Computed values

[rev-vdW-DF2] the reaction CH2N* → CH2* + N* on Cu(111): C-N bond length in the transition state (breaking bond) = 2.18 Å, abs(ν_imag) at the TS, rigid slab = 275 cm-1, transition-state net Bader charge of the adsorbate = -1.09 e, change in forward activation energy on including zero-point energy = -0.09 eV